{"compound": "CrAu₃", "space_group": "#221", "method": "GGA-PBEsol", "lowest optical phonon at the zone centre (negative if imaginary) [cm⁻¹]": 90.49}
{"compound": "Y₂Al₃SnSi", "space_group": "#8", "method": "PET-OMAD-S (machine-learned potential)", "lowest optical phonon at the zone centre (negative if imaginary) [cm⁻¹]": 92.91}
{"compound": "FePd3", "space_group": "Pmmm", "method": "GGA-PBE", "lowest optical phonon at the zone centre (negative if imaginary) [cm⁻¹]": 90.55}
{"compound": "Si₃GeSn₂", "space_group": "#44", "method": "GGA-PBEsol", "lowest optical phonon at the zone centre (negative if imaginary) [cm⁻¹]": 56.38}
{"compound": "Nb2BP", "space_group": "P63/mmc", "method": "GGA-PBE", "lowest optical phonon at the zone centre (negative if imaginary) [cm⁻¹]": 132.4}
{"compound": "half-Heusler HfPtGe", "space_group": "#216", "method": "GGA-PBEsol", "lowest optical phonon at the zone centre (negative if imaginary) [cm⁻¹]": 172.1, "mean electronic relative permittivity": 16.91, "long-wavelength refractive index (mean over directions)": 4.112, "birefringence (extraordinary less ordinary index)": 0.000}
{"compound": "InGaSeTe", "space_group": "#160", "method": "DFT-LDA", "lowest optical phonon at the zone centre (negative if imaginary) [cm⁻¹]": 41.72}
{"compound": "Cs₂HfS₃", "space_group": "#11", "method": "GGA-PBEsol", "lowest optical phonon at the zone centre (negative if imaginary) [cm⁻¹]": 42.12}
{"compound": "W₃Ge₂Si₄", "space_group": "#12", "method": "GGA-PBEsol", "lowest optical phonon at the zone centre (negative if imaginary) [cm⁻¹]": 145.8}
{"compound": "NiClI", "space_group": "#160", "method": "DFT-LDA", "lowest optical phonon at the zone centre (negative if imaginary) [cm⁻¹]": 114.0}
{"compound": "MnCoF4", "space_group": "Cmmm", "method": "GGA-PBEsol", "remark": "not the ground state", "lowest optical phonon at the zone centre (negative if imaginary) [cm⁻¹]": 57.37}
{"compound": "PtNiGeSi", "space_group": "#26", "method": "GGA-PBEsol", "lowest optical phonon at the zone centre (negative if imaginary) [cm⁻¹]": 92.38}
{"compound": "Sb₄Se₃Te₃", "space_group": "#31", "method": "PBE+D3(BJ)", "lowest optical phonon at the zone centre (negative if imaginary) [cm⁻¹]": 14.79}
{"compound": "Pt₂InAs", "space_group": "#31", "method": "PET-OMAD-S (machine-learned potential)", "lowest optical phonon at the zone centre (negative if imaginary) [cm⁻¹]": 51.31}
{"compound": "MgZn₄SeTe₄", "space_group": "#44", "method": "GGA-PBE", "lowest optical phonon at the zone centre (negative if imaginary) [cm⁻¹]": 35.31}
{"compound": "PdNi₂", "space_group": "#139", "method": "GGA-PBE", "lowest optical phonon at the zone centre (negative if imaginary) [cm⁻¹]": 140.4}